First-principles data

[r2SCAN+D3(BJ)] Mo1 S4 Ti1 (R3m), -0.8% uniaxial strain along [1-100]: lowest Γ-point phonon frequency excluding acoustic modes (imaginary reported as negative) = 32.87 1/cm
[PET-MAD-S 1.6+D3(BJ) (machine-learned potential)] In4GaAl3Sb8 (I-4m2): lowest Γ-point phonon frequency excluding acoustic modes (imaginary reported as negative) = 32.90 1/cm, direction-averaged lattice contribution to the thermal conductivity at 300 K = 12.09 W m-1 K-1, lattice thermal conductivity κ⊥ (normal to c) at 300 K = 12.51 W m-1 K-1, lattice thermal conductivity κL along c at 300 K = 11.25 W m-1 K-1, average lattice thermal conductivity of the isotopically pure crystal at 300 K = 12.17 W m-1 K-1
[DFT (PBEsol)] C1 Ge1 Pb1 Si8 Sn1 (P1): mean atomic volume = 20.4 Å^3/atom
[DFT (r2SCAN)] Cs1 Li2 Rb1 S4 Sn2 (Cm) (remark: without LO-TO splitting): top zone-centre optical mode = 445 1/cm
[hybrid DFT (HSE06)] Ga3P2As (I-4m2), -3% biaxial strain in the (001) plane, other dimensions held: computed band gap Eg = 1.90 eV
[EAM (force field)] Mo5 Ta1 W2 (I4/mmm): elastic tensor component C44 = 119.5 GPa, ν (Hill average) = 0.308, longitudinal wave velocity of the polycrystalline aggregate = 5.741 km/s, polycrystalline transverse sound velocity = 3.023 km/s, Debye temperature from elastic wave velocities = 399.4 K
[DFT (PBEsol)] O6 Pb1 Sn2 Sr1 (Imm2) (remark: without LO-TO splitting): top zone-centre optical mode = 717 1/cm
[hybrid DFT (HSE06)] Ca1 Cu4 P2 (R-3m), +1% biaxial strain in the (0001) plane, other dimensions held (remark: without LO-TO splitting): top zone-centre optical mode = 287 1/cm
[HSE12s] Al4 Cu1 Pt1 Ru2 (C222): mean atomic volume = 13.5 Å^3/atom
[r2SCAN+D3(BJ)] VWS3Se (P3m1), on the lattice of TaWS3Se: lowest Γ-point phonon frequency excluding acoustic modes (imaginary reported as negative) = 23.58 1/cm
[RPA@r2SCAN] Pb1 Rh1 Ta1 (F-43m): E_form = -0.15 eV per atom
[DFT (PBEsol)] SrLiSb (P-6m2): electron effective mass m* = 0.61 m0
[hybrid DFT (HSE06)] dinickel germanide (Ni2Ge) (P6_3/mmc): lowest Γ-point phonon frequency excluding acoustic modes (imaginary reported as negative) = 96.11 1/cm
[PBEsol+DMFT] Ti2V2N3 (C2/m): largest lasting magnetic moment of any d shell in the paramagnetic regime = 0.259 Bohr magnetons, largest equal-time local magnetic moment of any d shell = 1.829 Bohr magnetons, quasi-particle mass in units of the bare band mass = 1.321
[DFT (PBEsol)] SrBaZnN2 (I4mm): lowest Γ-point phonon frequency excluding acoustic modes (imaginary reported as negative) = 86.26 1/cm
[PBEsol+D3(BJ)] Li2 O4 Sr1 Ti1 (I-42m): mean atomic volume = 11.4 Å^3/atom
[MACE-MPA-0 (machine-learned potential)] Cr2 In1 N3 Y6 (C2/m) (remark: not the ground state): E_form = -0.65 eV per atom
[WC] Al1 Ga1 N2 (P4/mmm), at 3 GPa: lowest Γ-point phonon frequency excluding acoustic modes (imaginary reported as negative) = 236.2 1/cm
[DFT (LDA)] Cd3 K6 O1 (C2/m) (remark: without LO-TO splitting): top zone-centre optical mode = 299 1/cm
[HISS+SOC] H6 Hf2 Te3 Zr1 (Cm): mean atomic volume = 13.8 Å^3/atom
[PET-MAD-S 1.6 (machine-learned potential)] Co1 Si2 Zr2 (C2/m), -0.8% uniaxial strain along [010] (remark: without LO-TO splitting): top zone-centre optical mode = 415 1/cm
[hybrid DFT (HSE06)] K3 O1 Rb3 S2 (Fmm2) (remark: without LO-TO splitting): top zone-centre optical mode = 362 1/cm
[optB86b-vdW] S1 Se2 Sn6 Te3 (C2) (remark: doubtful: it includes the strain energy of another functional's geometry): E_form = -0.38 eV per atom
[DFT (LDA)] As1 Ni5 Si1 (P4/mmm): near-Fermi-level density of states (DOS, window half-width ≈ 0.2 eV) = 0.526 states/eV per atom